Simulation summary

Sn$_2$In$_5$Ag$_3$Au$_2$ in Cm, No. 8, (001)-plane biaxial strain: +2% / PBEsol / largest Sn–ligand distance in the first coordination shell: 3.607 Å
ordered Cd$_{0.2}$Zn$_{0.8}$S$_{0.8}$Te$_{0.2}$ in R3m, No. 160 / PBE+D3 / V/N: 22.3 Å3/atom
Ga3Al5As8 in P3m1, -2.4% biaxial strain in the (11-20) plane / LDA / electron band mass: 0.13 m₀
Fe$_7$Mn in P2/m, No. 10, (001)-plane biaxial strain: +3% / LDA / computed energy band gap: 0.00 eV
ordered PdGe$_{0.25}$Si$_{0.75}$ in Cmc2$_1$, No. 36 / AM05 / mean density of states in a window of roughly ±0.4 eV centred on E$_F$: 0.271 states/eV per atom
HfTi4C2N3 in R3m / r2SCAN / mean density of states in a window of roughly ±0.2 eV centred on E$_F$: 0.276 states/eV per atom
AlInO$_3$ in R3m, No. 160 / GW (G0W0 from PBE) / computed direct gap E$_g$,dir: 4.176 eV
ordered Ga$_{0.25}$Al$_{0.75}$BN$_2$ in Pmm2, No. 25 / HSE06@PBE / computed direct gap E$_g$,dir: 3.713 eV